Calculated properties

Q: What does RPBE on rescaled r²SCAN geometries give for one additional C atom incorporated in an amorphous Ti42C17N41 matrix (in one cell, at the highest saddle of the easiest endless path, with nearby atoms N 2.03, Ti 2.05, Ti 2.08, Ti 2.10, Ti 2.21, N 2.27, Ti 2.30 Å away, without zero-point energy) (remark: not checked against measurements; an unconverged hop may be higher; exchange with the host's own atoms wasn't searched, and may be easier; for H in metallic glasses such barriers are mostly above the measured ones; a learned potential made the glass)?
A: The activation energy of permeation (per atom, from diamond) is 3.23 eV.

Q: What does PBEsol on rescaled r²SCAN geometries give for one additional F atom incorporated in an amorphous Ir45Ta55 matrix (in one cell, at the highest saddle of the easiest endless path, with nearby atoms Ta 2.06, Ta 2.07, Ta 2.10, Ta 2.43 Å away, without zero-point energy) (remark: not checked against measurements; the search's rougher settings may have chosen the wrong site or path; an unconverged hop may be higher; for H in metallic glasses such barriers are mostly above the measured ones; a learned potential made the glass)?
A: The activation energy of permeation (per atom, from F2 gas) is -0.53 eV.

Q: What does r2SCAN meta-GGA give for one additional S atom incorporated in an amorphous Ru50Ta50 matrix (in one cell, at the highest saddle of the easiest endless path, with nearby atoms Ru 2.25, Ta 2.30, Ta 2.35, Ta 2.37, Ru 2.38, Ta 2.71 Å away, without zero-point energy) (remark: not checked against measurements; for H in metallic glasses such barriers are mostly above the measured ones; a learned potential made the glass)?
A: The activation energy of permeation (per atom, from triplet S2 gas) is 0.61 eV and the activation energy of diffusion is 2.67 eV.